DFT results

r²SCAN run on Mg2ZnGa (P2_1/m) finished: electric field gradient (EFG) V_zz at zinc nuclei = 5.22 ×10²¹ V/m², η of the EFG at Zn = 0.15, magnitude of the Zn quadrupole coupling constant = 15.4 MHz, highest Zn NQR frequency = 4.60 MHz, electric field gradient (EFG) V_zz at gallium nuclei = 7.65 ×10²¹ V/m², η of the EFG at Ga = 0.22
r²SCAN run on DyIrGe (Pnma) finished: electric field gradient (EFG) V_zz at germanium nuclei = 4.29 ×10²¹ V/m², η of the EFG at Ge = 0.46, magnitude of the Ge quadrupole coupling constant = 20.3 MHz, highest Ge NQR frequency = 3.33 MHz
r²SCAN run on Sc4NiAu2Zn (R-3m) finished: electric field gradient (EFG) V_zz at nickel nuclei = 0.72 ×10²¹ V/m², η of the EFG at Ni = 0.00, magnitude of the Ni quadrupole coupling constant = 2.82 MHz, highest Ni NQR frequency = 1.41 MHz, electric field gradient (EFG) V_zz at zinc nuclei = -1.24 ×10²¹ V/m², η of the EFG at Zn = 0.00
r²SCAN run on Zr5MoRu4 (P4/mmm) finished: electric field gradient (EFG) V_zz at molybdenum nuclei = 5.47 ×10²¹ V/m², η of the EFG at Mo = 0.00, magnitude of the Mo quadrupole coupling constant = 2.91 MHz, highest Mo NQR frequency = 0.873 MHz
r2SCAN+rVV10 run on BaHCl3 (P21/c) finished: electric field gradient (EFG) V_zz at barium nuclei = -8.47 ×10²¹ V/m², η of the EFG at Ba = 1, magnitude of the Ba quadrupole coupling constant = 48.4 MHz, highest Ba NQR frequency = 27.9 MHz, electric field gradient (EFG) V_zz at hydrogen nuclei = 1.14 ×10²¹ V/m², η of the EFG at H = 0.07
r²SCAN run on SrCr6Ge6 (Amm2) finished: electric field gradient (EFG) V_zz at strontium nuclei = -0.47 ×10²¹ V/m², η of the EFG at Sr = 0.10, magnitude of the Sr quadrupole coupling constant = 3.46 MHz, highest Sr NQR frequency = 0.577 MHz
r2SCAN+rVV10 run on Au3SnBi3 (R-3) finished: electric field gradient (EFG) V_zz at tin nuclei = 4.46 ×10²¹ V/m², η of the EFG at Sn = 0.00, electric field gradient (EFG) V_zz at bismuth nuclei = -18.1 ×10²¹ V/m², η of the EFG at Bi = 0.92, magnitude of the Bi quadrupole coupling constant = 185 MHz, highest Bi NQR frequency = 28.6 MHz
r²SCAN run on Zr2TiNi2Pd2As4 (Pm) finished: electric field gradient (EFG) V_zz at titanium nuclei = -1.53 ×10²¹ V/m², η of the EFG at Ti = 0.64, magnitude of the Ti quadrupole coupling constant = 9.15 MHz, highest Ti NQR frequency = 1.88 MHz
r2SCAN+U run on NaNp2F8 (C2/m) finished: electric field gradient (EFG) V_zz at sodium nuclei = -1.15 ×10²¹ V/m², η of the EFG at Na = 0.59, magnitude of the Na quadrupole coupling constant = 2.89 MHz, highest Na NQR frequency = 1.53 MHz
r2SCAN+rVV10 run on K3LiHf2Te6 (C2/m) finished: electric field gradient (EFG) V_zz at lithium nuclei = -0.012 ×10²¹ V/m², η of the EFG at Li = 0.40, magnitude of the Li quadrupole coupling constant = 0.012 MHz, highest Li NQR frequency = 0.006 MHz, electric field gradient (EFG) V_zz at hafnium nuclei = -1.41 ×10²¹ V/m², η of the EFG at Hf = 0.20
r²SCAN run on Hf3Mn2In (P4/mmm) finished: electric field gradient (EFG) V_zz at manganese nuclei = 3.05 ×10²¹ V/m², η of the EFG at Mn = 0.00, magnitude of the Mn quadrupole coupling constant = 24.3 MHz, highest Mn NQR frequency = 7.29 MHz, electric field gradient (EFG) V_zz at indium nuclei = -1.77 ×10²¹ V/m², η of the EFG at In = 0.00
r2SCAN+U+rVV10 run on Ti3ICl7 (Cm) finished: electric field gradient (EFG) V_zz at iodine nuclei = 6.73 ×10²¹ V/m², η of the EFG at I = 0.33, magnitude of the I quadrupole coupling constant = 112 MHz, highest I NQR frequency = 32.9 MHz
r²SCAN run on ordered RhGa0.5Al0.5 (P4/mmm) finished: electric field gradient (EFG) V_zz at aluminum nuclei = -0.33 ×10²¹ V/m², η of the EFG at Al = 0.00, magnitude of the Al quadrupole coupling constant = 1.18 MHz, highest Al NQR frequency = 0.354 MHz
r²SCAN run on Cd2Pt3O8 (R-3m) finished: electric field gradient (EFG) V_zz at cadmium nuclei = -5.05 ×10²¹ V/m², η of the EFG at Cd = 0.00
r2SCAN+rVV10 run on Rb2AuBr (Cmcm) finished: electric field gradient (EFG) V_zz at bromine nuclei = 0.33 ×10²¹ V/m², η of the EFG at Br = 0.82, magnitude of the Br quadrupole coupling constant = 2.49 MHz, highest Br NQR frequency = 1.38 MHz
r²SCAN run on Cu7Ag (Fm-3m) finished: electric field gradient (EFG) V_zz at silver nuclei = 0.00 ×10²¹ V/m²
r²SCAN run on Cu2AuSiSe4 (I-42m) finished: electric field gradient (EFG) V_zz at copper nuclei = -0.71 ×10²¹ V/m², η of the EFG at Cu = 0.00, magnitude of the Cu quadrupole coupling constant = 3.78 MHz, highest Cu NQR frequency = 1.89 MHz, electric field gradient (EFG) V_zz at silicon nuclei = -0.29 ×10²¹ V/m², η of the EFG at Si = 0.00
r²SCAN run on RuPd12Pt3 (P4/mmm) finished: electric field gradient (EFG) V_zz at ruthenium nuclei = 0.62 ×10²¹ V/m², η of the EFG at Ru = 0.00, magnitude of the Ru quadrupole coupling constant = 6.91 MHz, highest Ru NQR frequency = 2.07 MHz
r²SCAN run on GdCu2InO4 (P-3m1) finished: electric field gradient (EFG) V_zz at gadolinium nuclei = 17.7 ×10²¹ V/m², η of the EFG at Gd = 0.00, magnitude of the Gd quadrupole coupling constant = 544 MHz, highest Gd NQR frequency = 272 MHz, electric field gradient (EFG) V_zz at copper nuclei = -8.88 ×10²¹ V/m², η of the EFG at Cu = 0.00
r²SCAN run on ordered Ti2Ga0.5Al2.5 (P4/m) finished: electric field gradient (EFG) V_zz at titanium nuclei = -2.85 ×10²¹ V/m², η of the EFG at Ti = 0.84, magnitude of the Ti quadrupole coupling constant = 17.0 MHz, highest Ti NQR frequency = 3.37 MHz, electric field gradient (EFG) V_zz at gallium nuclei = 8.47 ×10²¹ V/m², η of the EFG at Ga = 0.00
r2SCAN+rVV10 run on Tl4TeBrF (P2_1/m) finished: electric field gradient (EFG) V_zz at fluorine nuclei = -1.58 ×10²¹ V/m², η of the EFG at F = 0.03
r²SCAN run on CdFePa2O8 (I-4) finished: electric field gradient (EFG) V_zz at cadmium nuclei = 9.75 ×10²¹ V/m², η of the EFG at Cd = 0.00, electric field gradient (EFG) V_zz at iron nuclei = 1.03 ×10²¹ V/m², η of the EFG at Fe = 0.01
r²SCAN run on FrAsP2O8 (P-3) finished: electric field gradient (EFG) V_zz at francium nuclei = 2.97 ×10²¹ V/m², η of the EFG at Fr = 0.00, electric field gradient (EFG) V_zz at arsenic nuclei = 0.63 ×10²¹ V/m², η of the EFG at As = 0.00, magnitude of the As quadrupole coupling constant = 4.75 MHz, highest As NQR frequency = 2.37 MHz
r2SCAN+rVV10 run on Cs3Tm2BiSe6 (C2/m) finished: electric field gradient (EFG) V_zz at bismuth nuclei = -7.26 ×10²¹ V/m², η of the EFG at Bi = 0.07, magnitude of the Bi quadrupole coupling constant = 74.1 MHz, highest Bi NQR frequency = 12.3 MHz
r²SCAN run on NiInPaS3 (Cmcm) finished: electric field gradient (EFG) V_zz at nickel nuclei = 1.94 ×10²¹ V/m², η of the EFG at Ni = 0.04, magnitude of the Ni quadrupole coupling constant = 7.62 MHz, highest Ni NQR frequency = 3.81 MHz, electric field gradient (EFG) V_zz at indium nuclei = 1.64 ×10²¹ V/m², η of the EFG at In = 0.43
r2SCAN+rVV10 run on HgSnCl4 (C2/c) finished: electric field gradient (EFG) V_zz at tin nuclei = -9.36 ×10²¹ V/m², η of the EFG at Sn = 0.34
r²SCAN run on Gd3CoAl3Ge2 (P-62m) finished: electric field gradient (EFG) V_zz at gadolinium nuclei = -3.45 ×10²¹ V/m², η of the EFG at Gd = 0.52, magnitude of the Gd quadrupole coupling constant = 106 MHz, highest Gd NQR frequency = 55.3 MHz, electric field gradient (EFG) V_zz at cobalt nuclei = 4.44 ×10²¹ V/m², η of the EFG at Co = 0.00
r2SCAN+rVV10 run on Ca6Sn2NS (Fm-3m) finished: electric field gradient (EFG) V_zz at sulfur nuclei = 0.00 ×10²¹ V/m²
r²SCAN run on CuAl6Si2 (P-62m) finished: electric field gradient (EFG) V_zz at copper nuclei = -1.16 ×10²¹ V/m², η of the EFG at Cu = 0.00, magnitude of the Cu quadrupole coupling constant = 6.19 MHz, highest Cu NQR frequency = 3.10 MHz, electric field gradient (EFG) V_zz at silicon nuclei = 0.77 ×10²¹ V/m², η of the EFG at Si = 0.00
r²SCAN run on Na3Pu2VSe6 (C2/m) finished: electric field gradient (EFG) V_zz at vanadium nuclei = 1.16 ×10²¹ V/m², η of the EFG at V = 0.30, magnitude of the V quadrupole coupling constant = 1.46 MHz, highest V NQR frequency = 0.309 MHz
r²SCAN run on Gd3Sb5O12 (I-43m) finished: electric field gradient (EFG) V_zz at gadolinium nuclei = -24.4 ×10²¹ V/m², η of the EFG at Gd = 0.00, magnitude of the Gd quadrupole coupling constant = 750 MHz, highest Gd NQR frequency = 375 MHz
r2SCAN+rVV10 run on Sr2AgAs2 (C2/m) finished: electric field gradient (EFG) V_zz at silver nuclei = 18.0 ×10²¹ V/m², η of the EFG at Ag = 0.29